First-principles data

Crystal & Case & Theory & Remark & Result \\
\hline
unpassivated Mo(110) surface & reaction CoCp(CO)2 → Co(C5H5)(CO)* + CO* (dissociative adsorption), 1.12 nm² supercell & r²SCAN+rVV10 & this method missed its lab check on barriers & activation barrier (from the adsorbed state) 0.27 eV; transition-state energy (relative to the separated reactants) -4.26 eV; reverse barrier 0.31 eV \\
amorphous InGaZnO4 with 6.9 OH per nm² & reaction O-H* + O-AlMe2* → (O)2AlMe* + CH4 (later ligand exchange; following O-H* + AlMe3 → O-AlMe2* + CH4; the grafted Al is bonded to one O and one OH of the surface), 1.16 nm² cell & rev-vdW-DF2//r²SCAN+rVV10 & r2SCAN+rVV10 missed its lab check on barriers; one patch of a glass that a learned potential made & activation barrier 0.86 eV; reverse barrier (from the adsorbed products) 1.60 eV \\
Si(110):H with one Si–H bond per top-layer atom & reaction B2H6 → B2H5* + H* (opening one of the surface's Si-Si bonds), surface cell area 1.25 nm² & HSE06-D3(BJ)//r²SCAN+rVV10 & r2SCAN+rVV10 missed its lab check on barriers & activation barrier (from the adsorbed state) 2.78 eV; transition-state energy (relative to the separated reactants) 2.55 eV \\
α-quartz SiO₂(0001) with a geminal silanol density of 9.7 × 10^14 OH/cm² & etch step (*O)2Si(OH)2 + HCl(g) → (*O)SiCl(OH)2 + *OH (HCl breaking the Si-O back bond), 1.44 nm² supercell & ωB97M-V//r²SCAN+rVV10 with a CCSD(T) cluster correction & r2SCAN+rVV10 missed its lab check on barriers & activation barrier (from the adsorbed state) 1.85 eV; transition-state energy (relative to the separated reactants) 1.60 eV; reverse barrier 0.54 eV; overall barrier (largest rise from any state to a later one) 1.85 eV \\
Ru(0001) with an ordered (2×2) adlayer of hcp-site O at θ = 1/4 & reaction H2O → OH* + H* (dissociative adsorption), 1.01 nm² supercell & r²SCAN+rVV10 & this method missed its lab check on barriers & activation barrier (from the adsorbed state) 0.78 eV; transition-state energy (relative to the separated reactants) -0.23 eV; reverse barrier 0.01 eV \\
diamond(111), with one H on each top C atom & reaction C-H* + SiMe3(NMe2) → C-SiMe3* + HNMe2 (ligand exchange on a hydrogen-ended surface), 0.88 nm² supercell & RPBE//r²SCAN+rVV10 & not checked against measurements; a structure isn't fully relaxed & activation barrier (from the adsorbed state) 4.40 eV; transition-state energy (relative to the separated reactants) 4.67 eV; reverse barrier (from the adsorbed products) 2.36 eV; overall barrier (largest rise from any state to a later one, desorption included) 4.67 eV \\
bare TiN(100) & reaction Mo(cht)(CO)3 → C10H7MoO3* + H* (by C-H scission, on the surface's metal atoms; Mo(cht)(CO)3 = tricarbonyl(cycloheptatriene)molybdenum), 1.16 nm² cell & rev-vdW-DF2//r²SCAN+rVV10 & r2SCAN+rVV10 missed its lab check on barriers; the adsorbed molecule has a nearly broken bond & activation barrier (from the adsorbed state) 1.69 eV \\
H-terminated AlN(0001̄) & reaction H(g) + H* → H2(g) (abstraction by a radical) at a surface N atom, 75% H coverage of the top-layer atoms, lateral cell area 1.00 nm² & rev-vdW-DF2//r²SCAN+rVV10 & r2SCAN+rVV10 missed its lab check on barriers & activation barrier (from the adsorbed state) 0.20 eV; transition-state energy (relative to the separated reactants) 0.08 eV; reverse barrier (from the adsorbed products) 0.23 eV; overall barrier (largest rise from any state to a later one, desorption included) 0.20 eV \\
amorphous HfO2 with 6.7 OH per nm² & reaction AsH3 → AsH2* + H* (with the H going to the surface's O), 1.19 nm² cell & r²SCAN+rVV10 & this method missed its lab check on barriers; one patch of a glass that a learned potential made; other bonds change too & activation barrier (from the adsorbed state) 0.75 eV; transition-state energy (relative to the separated reactants) 0.22 eV \\
amorphous Si3N4 with 4.3 NH2 and 4.3 NH per nm² & reaction N-H* + Hf(NMe2)4 → N-Hf(NMe2)3* + HNMe2 (first ligand exchange), 1.16 nm² supercell & ωB97M-V//r²SCAN+rVV10 & r2SCAN+rVV10 missed its lab check on barriers; a more strongly bound state lies off this path; its edge-sharing tetrahedra may be unusually reactive; one patch of a glass that a learned potential made & activation barrier (from the adsorbed state) 0.49 eV \\
clean (111) facet of Pt & reaction Ru(C6H6)(chd) → C12H13Ru* + H* (by C-H scission; Ru(C6H6)(chd) = (benzene)(1,3-cyclohexadiene)ruthenium), surface cell area 1.07 nm² & optB88-vdW//r²SCAN+rVV10 & r2SCAN+rVV10 missed its lab check on barriers; a lower, reacted state exists; its electronic state is in doubt; the saddle may be that of another motion & activation barrier (from the adsorbed state) 0.54 eV \\
Ir(111) with 8.8 F per nm² on its terrace & etch step *IrF3 + *F → IrF4(g) (the Ir is an adatom, and takes F from the terrace), 1.02 nm² cell & r²SCAN+rVV10 & not checked against measurements & activation barrier 0.87 eV; reverse barrier (from the adsorbed products) 0.33 eV \\